Simulation summary

α-cristobalite SiO2(101) surface with 4.9 single silanol groups per nm², band of the O-H stretch of weakly hydrogen-bonded OH bonded to Hf and Si (one mode per cell) at the reacting site after the step O-HfCl3* + H → O-HfCl2* + HCl (earlier: HfCl4 binds at O-H and loses Cl as HCl), A_cell = 1.6 nm² by rev-vdW-DF2 (remark: such values missed their lab check in r2SCAN+rVV10; the product may have lower forms) => harmonic normal-mode frequency 3431 cm^-1